We ran PBE+D3(BJ) on hexagonal tungsten molybdenum vanadium selenide (WMo₂VSe₈) (P6̄m2) (+1.5% biaxial strain in (0001), no Poisson relaxation) and found that its mean density of states in a window of roughly ±0.4 eV centred on EF is 0.163 states/eV per atom, its spin polarisation in the vicinity of the Fermi level is -25.46 % and its largest local magnetic moment (spin contribution) is 0.833 Bohr magnetons.

We ran LDA on NiS (Fm-3m) (+1.5% uniaxial strain along [111]) and found that its mean density of states in a window of roughly ±0.4 eV centred on EF is 0.769 states/eV per atom and its largest local magnetic moment (spin contribution) is 0.000 Bohr magnetons. As measured, unstrained NiS (NiAs type, P63/mmc) has an ordered moment of 1.7 μB (for Ni, low-temperature phase, approximate).

When orthorhombic ordered MoTa₀.₅Nb₀.₅O₄ (Cmm2) (-4.5% biaxial strain in (001), no Poisson relaxation) is calculated with LDA, the mean density of states in a window of roughly ±0.4 eV centred on EF is 0.306 states/eV per atom and the mean in-plane normal stress in the tension-positive convention is -31.04 GPa.

We ran GGA-PBEsol on InBi (Pmmn) and found that its mean density of states in a window of roughly ±0.4 eV centred on EF is 0.480 states/eV per atom.

When cubic copper rhodium selenide (CuRh₂Se₄) (Fd3̄m) (under biaxial strain of -0.8% in the (001) plane) is calculated with GGA-PBEsol, the mean density of states in a window of roughly ±0.4 eV centred on EF is 0.437 states/eV per atom, the E(ε) − E(0) is 1.078 meV/atom and the mean in-plane normal stress in the tension-positive convention is -1.113 GPa.

We ran r2SCAN+rVV10 on monoclinic MoTiSe₃Te (P2₁/m) and found that its mean density of states in a window of roughly ±0.4 eV centred on EF is 0.290 states/eV per atom.

We ran LDA on Ba2LaCu3O7 (Pmmm) (at 10 GPa) and found that its mean density of states in a window of roughly ±0.4 eV centred on EF is 0.316 states/eV per atom.

We ran r²SCAN on monoclinic ordered NiGe₀.₁₂₅Si₀.₈₇₅ (Cm) and found that its mean density of states in a window of roughly ±0.4 eV centred on EF is 0.260 states/eV per atom.

We ran GGA-PBEsol on monoclinic hafnium zirconium nitride (HfZr₅N₆) (C2/m) and found that its mean density of states in a window of roughly ±0.4 eV centred on EF is 0.305 states/eV per atom, its polycrystalline shear modulus in the Voigt-Reuss-Hill approximation is 162.2 GPa and its VRH-averaged elastic modulus E is 405.9 GPa.

When cubic nickel mercury fluoride (NiHgF₃) (Pm3̄m) (treated as non-magnetic) is calculated with SCAN, the mean density of states in a window of roughly ±0.4 eV centred on EF is 0.722 states/eV per atom.

When hexagonal tantalum vanadium germanide (Ta₃V₇Ge₆) (P6̄2m) is calculated with GGA-PBE, the mean density of states in a window of roughly ±0.4 eV centred on EF is 0.732 states/eV per atom.

We ran LDA on monoclinic ordered PtNiGe₀.₅Si₀.₅ (Cm) (constrained to the Pt₂Pd₂GeSi lattice) and found that its mean density of states in a window of roughly ±0.4 eV centred on EF is 0.462 states/eV per atom.

When B2 MnZn is calculated with AM05, the mean density of states in a window of roughly ±0.4 eV centred on EF is 0.669 states/eV per atom and the largest local magnetic moment (spin contribution) is 3.082 Bohr magnetons. In experiments on Mn0.50Zn0.50 (alloy, β1, CsCl type, Pm-3m), the ordered moment is 3.4 μB (for Mn, canted, total Mn moment, neutron diffraction).

When W2MoTaSe8 (P3m1) (at 4 GPa) is calculated with PBE+D3(BJ), the mean density of states in a window of roughly ±0.4 eV centred on EF is 0.204 states/eV per atom.

When trigonal ordered Ge₀.₇₅Si₁.₂₅C (P3m1) (under 3 GPa pressure) is calculated with GFN1-xTB (tight binding), the mean density of states in a window of roughly ±0.4 eV centred on EF is 0.279 states/eV per atom.

We ran GGA-PBE on trigonal intermetallic AuCu₉Ga₂ (P3m1) (under biaxial strain of -0.8% in the (0001) plane) (remark: doubtful) and found that its mean density of states in a window of roughly ±0.4 eV centred on EF is 0.322 states/eV per atom.

We ran GGA-PBEsol on TaNb3Co12 (Pmm2) and found that its mean density of states in a window of roughly ±0.4 eV centred on EF is 1.076 states/eV per atom.

When monoclinic ordered Hf₀.₇₅Zr₀.₂₅Se₀.₇₅S₀.₂₅Te (Cm) (+1.6% [010] uniaxial strain) is calculated with LDA, the mean density of states in a window of roughly ±0.4 eV centred on EF is 0.228 states/eV per atom.

When rhombohedral intermetallic Ti₃Mo₃Co₇ (R3m) (under biaxial strain of +1.5% in the (112̄0) plane) is calculated with GGA-PBEsol, the mean density of states in a window of roughly ±0.4 eV centred on EF is 1.397 states/eV per atom, the E(ε) − E(0) is 7.642 meV/atom and the mean in-plane normal stress in the tension-positive convention is 6.395 GPa.

When orthorhombic ruthenium tungsten niobium oxide (RuW₂NbO₈) (Cmmm) (+1.5% [001] uniaxial strain) is calculated with GGA-PBEsol (remark: doubtful), the mean density of states in a window of roughly ±0.4 eV centred on EF is 0.325 states/eV per atom.

We ran LAK on trigonal WSiC₂ (P3m1) and found that its mean density of states in a window of roughly ±0.4 eV centred on EF is 0.336 states/eV per atom.

When Cs4AgInH8 (Cmmm) is calculated with WC (remark: doubtful), the mean density of states in a window of roughly ±0.4 eV centred on EF is 0.366 states/eV per atom.

When monoclinic hafnium vanadium sulfide (Hf₃VS₈) (P2/m) is calculated with PBE+D3(BJ), the mean density of states in a window of roughly ±0.4 eV centred on EF is 0.291 states/eV per atom, the spin polarisation in the vicinity of the Fermi level is 76.58 % and the largest local magnetic moment (spin contribution) is 1.056 Bohr magnetons.

When rhombohedral intermetallic CoFe (R3̄m) is calculated with GGA-PBE, the mean density of states in a window of roughly ±0.4 eV centred on EF is 1.162 states/eV per atom, the spin polarisation in the vicinity of the Fermi level is -46.67 % and the largest local magnetic moment (spin contribution) is 2.550 Bohr magnetons. Measurements on CoFe (Pm-3m) find an ordered moment of 2.9 μB (for Fe).

We ran GGA-PBE on trigonal gallium vanadium carbide (GaVC₂) (P3m1) and found that its mean density of states in a window of roughly ±0.4 eV centred on EF is 0.357 states/eV per atom.

When orthorhombic niobium sulfide (Nb₂S₅) (Pbam) (under 7.5 GPa pressure) is calculated with PW91, the mean density of states in a window of roughly ±0.4 eV centred on EF is 0.443 states/eV per atom.

We ran RPBE on tetragonal intermetallic LuCu₄Al₈ (I4/mmm) and found that its mean density of states in a window of roughly ±0.4 eV centred on EF is 0.261 states/eV per atom.

We ran GGA-PBE on L10 PdFe (ferromagnetic (110) planes stacked antiferromagnetically) (remark: doubtful) and found that its mean density of states in a window of roughly ±0.4 eV centred on EF is 1.531 states/eV per atom.

We ran r²SCAN on trigonal hafnium molybdenum chromium nitride (Hf₃Mo₂CrN₆) (P3m1) (remark: not the ground state) and found that its mean density of states in a window of roughly ±0.4 eV centred on EF is 0.326 states/eV per atom, its spin polarisation in the vicinity of the Fermi level is 4.60 % and its largest local magnetic moment (spin contribution) is 2.148 Bohr magnetons.

We ran PBE+SOC on hexagonal intermetallic Au₂CuSn₃ (P6₃/mmc) and found that its mean density of states in a window of roughly ±0.4 eV centred on EF is 0.348 states/eV per atom.

We ran revPBE on PdMn (P4/mmm) and found that its mean density of states in a window of roughly ±0.4 eV centred on EF is 0.495 states/eV per atom and its largest local magnetic moment (spin contribution) is 3.648 Bohr magnetons. In experiments on PdMn (CuAuI type, P4/mmm), the ordered moment is 4.4 μB (for Mn, 298 K, neutron diffraction).

We ran GGA-PBE on orthorhombic tantalum tungsten molybdenum sulfide (TaWMo₂S₈) (Pmm2) (+2.4% [100] uniaxial strain) and found that its mean density of states in a window of roughly ±0.4 eV centred on EF is 0.215 states/eV per atom.